First-principles data

Crystal  Space group  Functional  Result
monoclinic Pd2 Zn1  P2/m, #10  DFT (r2SCAN)  formation enthalpy -0.45 eV per atom
orthorhombic Au1 Pt2 Zn4  Cmmm, #65  DFT (r2SCAN)  average Bader volume of Pt 20.0 Å3; average Bader volume of Au 20.9 Å3; average Bader volume of Zn 12.4 Å3
rhombohedral Am3 Li1 O6 Ta1  R3̄c, #167  DFT (r2SCAN)  volume 13.7 Å3/atom
rhombohedral Cl3 Rh1 Te6  R3̄c, #167  r2SCAN+rVV10 shifted to the HSE06 gap  calculated blueshift of the absorption onset from the bandgap 0.15 eV; E_onset (direct absorption, α = 10/μm) 2.19 eV; absorption coefficient at 589 nm from direct transitions 5.6 per μm; ideal solar cell efficiency for a 0.5 μm thick absorber with direct absorption only 23.4 %